Simulation summary

According to PBE, neutral $\mathrm{H_{i}}$ in ZnV$_2$O$_6$ [C2] (36-atom supercell) (remark: doubtful) has a largest local spin magnetic moment μ$_{spin}$ of 0.622 μ_B.